Simulation summary

Q: What does GGA-PBEsol give for La_Sr in Mg11 Pt1 Sr1 (C2/m, #12) (site fraction 1/4)?
A: The DOS near EF (about ±0.4 eV) is 0.501 states/eV per atom.

Task: estimate the r2SCAN+D3(BJ) result for F6 Na1 Rh1 Sr1 (P312, #149).
Answer: calculated widest band gap in the vicinity of the Fermi level 2.745 eV and calculated HOMO-LUMO gap 2.745 eV

Task: estimate the r2SCAN+rVV10 result for a free-standing 2D crystal of Mn1 Se4 Ti1 (C2/m, #12) (1 ML).
Answer: DOS near EF (about ±0.2 eV) 0.248 states/eV per atom, spin polarization around the Fermi energy 74.81 % and maximum spin magnetic moment on a single atom 3.312 μ_B

Q: What does HSE give for the (001) surface of Gd1 S2 (P21/c, #14) (11.6-Å-thick slab)?
A: The valence band maximum below the vacuum level is 5.58 eV.